DFT results

According to MS-B86bl, GaNi4Sc4Si3 (space group P2/m) (remark: doubtful: it includes the strain energy of another functional's geometry) has a mixing enthalpy with respect to Imma ScNiGa and Imma ScNiSi of 4.690 meV per atom.

At the AM05 level, Sc2Ni2GaSi (space group C2/m) (remark: doubtful: it includes the strain energy of another functional's geometry) shows a mixing enthalpy with respect to Imma ScNiGa and Imma ScNiSi of 8.936 meV per atom.